DFT results

Crystal & Symmetry & System & Method & Result \\
\hline
MoZn3 & I4/mmm & - & r2SCAN & modulus of rigidity (G) 39 GPa; E 107 GPa \\
scandium gallium oxide (Sc$_{4}$Ga$_{2}$O) & Fd-3m & temperature: 300, grain: 20 & Boltzmann equation in PBEsol & phonon ⟨Γ/ω⟩ at room temperature (PBEsol, BTE) 3.21 %; interband tunnelling share of κ$_{lat}$ at room temperature (Boltzmann equation, PBEsol functional) 17.35 % \\
NaTlTe & P4/nmm & - & HSE06+D3 & net magnetization 0.0 Bohr magnetons per atom \\
niobium molybdenum boride (NbMoB) & Cmcm & (130)-oriented surface & r2SCAN & work function 4.0 eV \\